VASP (PBE) predicts that mixed F/SH-terminated Si(111) (F:SH = 2:1) (remark: counted from the hydrogen-terminated face) has a surface stress increment of -0.172 N/m.
DFT (r2SCAN) gives Hf1 Lu2(20-1) surface (space group No. 12) an electron work function of 3.8 eV.